DFT results

V_Zn–2H near the a-Al₂O₃/a-InGaZn₄O₇ interface, at a depth of 2.4 Å in amorphous InGaZn₄O₇ from interface 1 by TASK (remark: one site in one model; shallow levels aren't counted) => stable charge across the gap of amorphous InGaZn4O7 0.00 e